Computed values

Calculations on a sheet of NbW₂S₃Te₃ (Cm) (1-layer slab) with rVV10 yield an enthalpy of formation of -0.43 eV/atom.
Calculations on Ag₂CdSiS₂Se₂ (Fmm2) with DFT-HSE06 yield an enthalpy of formation of -0.52 eV/atom.
Calculations on WReSSe3 (Pmn21) with r2SCAN+D3(BJ) yield an enthalpy of formation of -0.45 eV/atom.
Calculations on Mg₆Rh₂Pd (P3̄m1) with r2SCAN+rVV10 (remark: doubtful: it includes the strain energy of another functional's geometry) yield an enthalpy of formation of -0.43 eV/atom.